Ba3HfS5 in I4/mcm | r2SCAN+rVV10 shifted to the HSE06 gap | long-wavelength refractive index: 2.29 | electronic contribution to the dielectric constant: 5.25 | n(589 nm): 2.43 | optical birefringence (λ → ∞): 0.023 | birefringence Δn at 589 nm: 0.030 | E_onset (direct absorption, α = 1/μm): 3.06 eV
Cs3NaSn4 in Cmcm | r2SCAN meta-GGA | mean atoms-in-molecules (AIM) basin volume for Cs: 44.7 Å3 | mean atoms-in-molecules (AIM) basin volume for Na: 11.5 Å3 | mean atoms-in-molecules (AIM) basin volume for Sn: 51.1 Å3
monoclinic Sc₂Cr₂C₃ in C2/m | r2SCAN meta-GGA | maximum ρλ over the transport axes: 59.0 ×10⁻¹⁶ Ω m²
monoclinic NH₄AsO₂ in P2₁/c | r2SCAN+rVV10 | E(VB) − E(VB−1): 0.00 eV
SrPd2SnSi in P4/nmm | r2SCAN meta-GGA | elastic stiffness constant C11: 143 GPa | elastic stiffness constant C12: 46.2 GPa | elastic stiffness constant C13: 84.3 GPa | elastic stiffness constant C33: 128 GPa | elastic stiffness constant C44: 40.7 GPa | elastic stiffness constant C66: 32.8 GPa
tetragonal SrCuAs in I4₁md | r2SCAN shifted to the HSE06 gap | index of refraction at 589 nm for light polarized perpendicular to the c-axis: 3.95 | refractive index n_c at 589 nm: 5.49
CrFe3Ir4 in I4/mmm | r2SCAN meta-GGA | volume: 13.3 Å3/atom
NbCoB2 in Pnma | r2SCAN meta-GGA | magnetization M: 0.00 μB per atom